{"formula": "ordered Pd3Te1.5Se0.5", "sg": "R3", "xc": "PBEsol", "remark": "without LO-TO splitting", "ω_max(Γ) [1/cm]": 212}
{"formula": "double perovskite F6InK2Li", "xc": "r2SCAN", "density ρ [g/cm^3]": 3.781, "average nearest-neighbor distance [Å]": 2.204, "lattice constant a [Å]": 8.200, "⟨d⟩ from the In site to its 6 NNs [Å]": 2.076}
{"formula": "AgPtW2", "sg": "Amm2", "xc": "HSE06", "calculated band-gap energy [eV]": 0.00}
{"formula": "Ni2SbSn", "sg": "R-3m", "xc": "MS-PBEl", "electronic density of states near the Fermi level (within about 0.2 eV) [states/eV per atom]": 0.629, "Fermi-surface average of vF [10⁵ m/s]": 7.386}
{"formula": "LiNaSe", "sg": "F-43m", "xc": "PBEsol+SOC", "electron effective mass [m_0]": 0.25}
{"formula": "GaSiTi6", "sg": "Pm-3", "xc": "PET-OMat-S (machine-learned potential)", "isotropic shear modulus μ (Hill approximation) [GPa]": 53.14, "Young's modulus (Voigt–Reuss–Hill average) [GPa]": 138.1, "C11 [GPa]": 204.0, "C12 [GPa]": 69.97, "C44 [GPa]": 45.48, "Poisson's ratio (Voigt–Reuss–Hill average)": 0.299}
{"formula": "Sr2CdI6", "sg": "C2/m", "xc": "r2SCAN", "electron effective mass [m_0]": 0.43}
{"formula": "GdCuO2", "sg": "P63/mmc", "xc": "HSE06", "remark": "without LO-TO splitting", "ω_max(Γ) [1/cm]": 722}
{"formula": "CdGa2Se2", "sg": "R-3m", "xc": "PET-OMat-S (machine-learned potential)", "bulk modulus K [GPa]": 13}
{"formula": "IrRbS2", "sg": "R3m", "xc": "r2SCAN", "lowest optical phonon frequency at Γ (imaginary shown as negative) [1/cm]": 78.14, "mean electronic dielectric constant ε∞": 7.748, "n_avg (long-wavelength limit, mean over directions)": 2.784}
{"formula": "InN6Sc2Y3", "sg": "C2/m", "xc": "TM", "calculated band-gap energy [eV]": 0.70}
{"formula": "ordered Sn0.4Ge0.6Se0.4Te0.6", "sg": "R3m", "xc": "PET-OMat-S (machine-learned potential)", "bulk modulus K [GPa]": 30}
{"formula": "V3W5", "sg": "Im-3m", "xc": "r2SCAN", "V/N [A^3/atom]": 14.8}
{"formula": "PdSnSb2", "sg": "Cmmm", "xc": "HISS", "electronic density of states near the Fermi level (within about 0.2 eV) [states/eV per atom]": 0.370, "Fermi-surface average of vF [10⁵ m/s]": 8.573, "isotropic shear modulus μ (Hill approximation) [GPa]": 19.19, "Young's modulus (Voigt–Reuss–Hill average) [GPa]": 52.95, "Poisson's ratio (Voigt–Reuss–Hill average)": 0.379, "polycrystalline longitudinal elastic wave velocity vl [km/s]": 3.503}
{"formula": "AlCuMg", "sg": "Imma", "xc": "r2SCAN+rVV10", "V/N [A^3/atom]": 15.5}
{"formula": "B3 OZn", "case": "uniaxial ε_[001] = +4.5%, ε⊥ = 0", "xc": "r2SCAN", "E_strained − E_unstrained [meV per atom]": 13.16, "uniaxial normal stress (compression negative) [GPa]": 7.691}
{"formula": "Ga4MgO7", "sg": "C2/c", "case": "P = 1.5 GPa", "xc": "HSE06+BSE", "n_BSE(589 nm)": 1.894}
{"formula": "ZnIn3PTe2Se2", "sg": "P1", "xc": "BEEF-vdW", "V/N [A^3/atom]": 31.2}
{"formula": "ordered TaSi0.5Ge1.5", "sg": "Cm", "xc": "WC", "electronic density of states near the Fermi level (within about 0.2 eV) [states/eV per atom]": 0.278}
{"formula": "Pb5S2Se3", "sg": "I4/mmm", "xc": "DSH+SOC", "remark": "doubtful: the k-mesh, or the interpolation on it, may be too coarse", "calculated direct gap Eg,dir [eV]": 0.155}
{"formula": "ordered Mg0.25Cd0.5Hg0.25S0.5Se0.5", "sg": "Pm", "xc": "mBEEF", "V/N [A^3/atom]": 26.7}
{"formula": "Cl2MnO2Sr2", "sg": "I4/mmm", "case": "+1.6% uniaxial strain parallel to [001]", "xc": "LDA", "net spin moment [Bohr magnetons per atom]": 0.62}
{"formula": "SrIrGe2", "sg": "R-3m", "case": "+2.25% biaxial strain in the (0001) plane, other dimensions held", "xc": "PBEsol", "lowest optical phonon frequency at Γ (imaginary shown as negative) [1/cm]": 68.84}
{"formula": "Al5Ru3", "sg": "I4mm", "xc": "HSE06", "remark": "doubtful: it includes the strain energy of another functional's geometry", "ΔEf [eV/atom]": -0.58}